{"compound": "clean RuAl(110) surface", "system": "ordered monolayer of the thiol C11H24S (R-SH → RS* + ½ H2, R = undecyl), 3.99 molecules per nm², 1 per cell", "method": "rev-vdW-DF2", "remark": "not checked against measurements; r2SCAN+rVV10's magnetism here may be an artefact", "ΔE_rxn per molecule (vs uncoated surface + gas, negative if favourable) [eV]": -3.03, "grafting energy per unit area from the vapour onto the ungrafted surface (negative = favourable) [eV/nm²]": -12.1, "bare-surface work function Φ_0 [eV]": 4.97}